{"compound": "NiAl(110), terrace coverage 1.1 Cl/nm²", "system": "etch step *AlCl2 + *Cl → AlCl3(g) (the Al is an adatom, and takes Cl from the terrace), simulation cell with a 0.92 nm² cross-section parallel to the surface", "method": "transition-state theory on RPBE//r2SCAN+rVV10", "remark": "not checked against measurements; a higher saddle may lie on the way; the products lie above the transition state", "log10 of the rate constant for crossing the barrier (in s⁻¹) at 25 °C": 10.5, "log10 of the rate constant for crossing the barrier (in s⁻¹) at 250 °C": 11.5, "log10 of the rate constant for crossing the barrier (in s⁻¹) at 600 °C": 11.9}
{"compound": "reaction ZnHBr(g) → ZnBr(g) + H(g)", "method": "r2SCAN-D4//ωB97X-D3(BJ)", "remark": "not checked against measurements", "BDE at 0 K [eV]": 3.27}
{"compound": "CH₃CH(CH₃)NC(CH₂)NCH(CH₃)CH₃ on Ni/Si-terminated NiSi(111)", "method": "rev-vdW-DF2", "remark": "this method missed its lab check", "formation energy E_f with respect to gaseous CH₄, NH₃ and H₂ [eV]": 5.33}
{"compound": "wurtzite AlN with In on 16.7% of the cation sites", "system": "(0001) film at -1% biaxial strain, one quasi-random Al40In8N48 cell", "method": "r2SCAN+rVV10", "mean Bader net atomic charge on aluminum [e]": 2.50, "mean Bader net atomic charge on indium [e]": 1.55, "mean Bader net atomic charge on nitrogen [e]": -2.34}
{"compound": "NH₃ + F → NH₂ + HF reaction with all species adsorbed on Mo(111)", "method": "harmonic transition-state theory on rev-vdW-DF2", "remark": "this method missed its lab check on barriers; a lower minimum lies just before the saddle", "log10 of the forward rate constant in site⁻¹ s⁻¹ at 200 °C and unit coverages": 2.7, "log10 of the forward rate constant in site⁻¹ s⁻¹ at 300 °C and unit coverages": 4.3, "log10 of the forward rate constant in site⁻¹ s⁻¹ at 400 °C and unit coverages": 5.4}
{"compound": "MoSi2", "space_group": "I4/mmm", "system": "(101) surface, outer planes as cut: Mo/Si/Si/Mo at depths of 0.0/1.0/2.0/3.0 Å, axes: 3.2 × 3.2 × 7.9 Å", "method": "rev-vdW-DF2", "remark": "not checked against measurements", "vacuum work function [eV]": 3.9, "expt.": "MoSi2 (I4/mmm): work function 4.73 eV"}
{"compound": "InGaZnO₄", "space_group": "#10", "system": "F interstitial, cation-ordered structure, lowest-energy configuration for each charge state", "method": "DD-r2SCAN", "remark": "the supercell may bias an open shell's anisotropy; not checked against measurements", "algebraically smallest eigenvalue of Pij, the elastic dipole tensor, in the 0 charge state (positive if the crystal expands) [eV]": 7.8, "second-largest principal component of the elastic dipole tensor for charge state 0 (positive if the defect expands the lattice) [eV]": 14.3, "largest principal value of the elastic dipole tensor in charge state 0 (positive for lattice expansion) [eV]": 15.6}
{"compound": "magnesium at the asymmetric Σ9 (111)/(1̄1̄5)[11̄0] tilt boundary in face-centered cubic copper", "system": "substituted for the most compressed Cu atom, one solute atom per 1.00 nm² of grain boundary", "method": "r2SCAN", "remark": "this method missed its lab check", "dopant or impurity segregation energy, bulk Cu substitutional site as zero (negative if trapped) [eV]": 0.27}
{"compound": "Sc substituting for Al at the 180° domain wall on (101̄0) in wurtzite AlN", "system": "IDB* (zigzag) domain wall, total defect charge q = 0, one per 185 Å² of wall area", "method": "r2SCAN+rVV10", "remark": "not checked against measurements", "defect–wall interaction energy, with attraction counted as positive [eV]": 0.087, "absolute energy difference between the two domains [eV]": 0.000}
{"compound": "tetragonal-phase Hf₀.₅Zr₀.₅O₂ with space group P42/nmc", "system": "epitaxially strained to the (011) plane of the polar phase at 0% biaxial strain, in its own lowest-energy orientation, single Hf₁₆Zr₁₆O₆₄ SQS", "method": "r2SCAN+rVV10", "crystal volume per cation-sublattice site [Å³]": 33.56, "(σxx + σyy)/2 with z along the plane normal, tensile positive [GPa]": 1.6}
{"compound": "ZnO", "system": "Mg-on-Zn substitution, charge 0, C3v symmetry, local vibrational mode: the highest of 2, 2-fold degenerate, in a phonon gap", "method": "RPBE at r2SCAN's lattice", "remark": "its lab check passed, but had no case like this", "wave number within the harmonic approximation [cm-1]": 310}
{"compound": "ZrO₂:Gd (12.5 cat%) in the monoclinic P21/c phase with compensating V_O on 3.12% of sites", "system": "epitaxially strained to the (111) plane of the polar phase at +2% biaxial strain, in its own lowest-energy orientation, single Zr₂₈Gd₄O₆₂ SQS", "method": "HSE06 on r2SCAN+rVV10 geometries", "remark": "not checked against measurements; 4f levels left out", "calculated E_gap (counting any defect levels) [eV]": 5.1}
{"compound": "Zr on W's site in free-standing monolayer 2H-WTe2", "method": "rev-vdW-DF2", "favoured charge state q for EF in the middle of the gap [e]": -1}
{"compound": "N-doped Pca2₁ ZrO₂ with N substituting on 3.12% of the anion sublattice and compensating O vacancies on 1.56% of O sites", "system": "(001)-oriented film, -2% biaxial strain, Zr₃₂O₆₁N₂ supercell", "method": "HSE06 on r2SCAN+rVV10 geometries", "remark": "not checked against measurements", "calculated E_gap (counting any defect levels) [eV]": 4.7}
{"compound": "gas-phase reaction Ru(cyclo[CHCHCHCHN])(EtCp) + Si(OH)4 → Ru(OSi(OH)3)(EtCp) + cyclo[CHCHCHCHNH]", "system": "second reactant: a molecular model of a silanol, in a model with no Si-H; surface modeled: silica", "method": "ωB97M-V//ωB97X-D3(BJ)", "remark": "not checked against measurements; the saddle lies below the separated products", "ΔH‡(298 K) relative to separated reactants on the singlet surface [kJ mol⁻¹]": 86.5}
{"compound": "cyclo[CCH(O)CH₂CH₂CCHCHCH]_ad + O_ad → cyclo[C(O)CCHCHCHCCH₂CH₂]_ad + OH_ad on the (211) surface of Rh", "method": "harmonic transition-state theory on optB88-vdW//rev-vdW-DF2", "remark": "the same calculation in rev-vdW-DF2 missed its lab check on barriers", "log10 of the forward rate constant in site⁻¹ s⁻¹ at 200 °C and unit coverages": 1.0, "log10 of the forward rate constant in site⁻¹ s⁻¹ at 300 °C and unit coverages": 3.1, "log10 of the forward rate constant in site⁻¹ s⁻¹ at 400 °C and unit coverages": 4.6, "log10 kb (s⁻¹ per site, unit coverages) at 300 °C": -0.8}
{"compound": "reaction CH2NH* → CH2N* + H* on Si-terminated ZrSi2(021) (axes c < a < b)", "method": "RPBE//rev-vdW-DF2", "remark": "not checked against measurements", "ΔEr (each adsorbed species calculated separately) [eV]": -0.22}
{"compound": "AlN", "system": "As-on-Al substitution, charge +1, spin 1/2, about Cs symmetry, nucleus: N with 3 Al at 1.88 to 1.91 Å and 1 As at 2.04 Å, with the most spin", "method": "r2SCAN on HSE06 geometries", "remark": "this charge is never the stable one", "e²Qq/h (¹⁴N) [MHz]": 2.23, "net unpaired spin inside the atomic Voronoi polyhedron [electrons]": 0.258}
{"compound": "dissociation of gaseous C₂H₂ into two CH fragments", "system": "parent molecule: acetylene", "method": "B2GP-PLYP-D3(BJ)//ωB97X-D3(BJ)", "remark": "not checked against measurements", "BDE at 0 K [eV]": 9.88}
{"compound": "In₂O₃ in the amorphous state", "system": "In atom (bonded to 6 O; 2.90 Å from the defect) (the higher in coupling of 2 such) at interstitial H (charge -1; as a hydroxyl; nearest metals In at 2.9 Å, In at 2.9 Å, In at 2.9 Å, In at 3.0 Å and In at 3.0 Å)", "method": "HSE06 on r2SCAN geometries", "remark": "such values missed their lab check, which had only other elements; a learned potential made the glass; it may ionize in a larger cell; metals trap two of the electrons, and in HSE06 such forms are almost never as stable as charge +1; includes a lasting rearrangement of the glass; the sign means little, as η is near 1", "nuclear quadrupole interaction constant C_Q(¹¹⁵In) [MHz]": 233}
{"compound": "amorphous InZnO_x (In/Zn = 1/1)", "system": "O atom (bonded to 2 In and 1 Zn; 1.67 Å from the defect) at interstitial H (charge -1; as a hydroxyl; nearest metals Zn at 2.5 Å, Zn at 2.5 Å, Zn at 2.6 Å, In at 2.6 Å and In at 2.6 Å)", "method": "r2SCAN", "remark": "not checked against measurements; a learned potential made the glass; metals trap two of the electrons, and in HSE06 such forms are almost never as stable as charge +1; without the cell's charged background, about 0.2 eV higher per unit of positive charge; with the core hole its sign may differ", "O 1s XPS binding energy shift (initial-state approximation) referenced to the mean of all O sites in the defect-free film [eV]": -0.56, "initial-state chemical shift of the O 1s XPS binding energy from the same atom's defect-free value [eV]": 0.22}
{"compound": "O-atom transfer CuCl(g) + N₂O(g) → CuOCl(g) + N₂(g)", "method": "ωB97M-V//ωB97X-D3(BJ)", "remark": "spin-contaminated", "κ_Eck at 100 °C for the highest TS along the path on the singlet PES": 1.4, "κ_Eck at 200 °C for the highest TS along the path on the singlet PES": 1.2, "κ_Eck at 300 °C for the highest TS along the path on the singlet PES": 1.1, "κ_Eck at 400 °C for the highest TS along the path on the singlet PES": 1.1}
{"compound": "Ti-doped Pbcn Hf₀.₅Zr₀.₅O₂ (6.25 cat.% Ti)", "system": "epitaxially strained to the (001) plane of the polar phase at -1% biaxial strain, in its own lowest-energy orientation, single Hf₁₅Zr₁₅Ti₂O₆₄ SQS", "method": "r2SCAN+rVV10", "remark": "not checked against measurements", "minimum pseudocubic lattice parameter [Å]": 4.968, "middle pseudocubic lattice parameter [Å]": 5.190, "longest pseudocubic lattice parameter [Å]": 5.630}
{"compound": "body-centered cubic Sr", "system": "structure optimized with r2SCAN", "method": "PBEsol", "ρ₀λ product (constant mean free path approximation) [×10⁻¹⁶ Ω m²]": 33.4}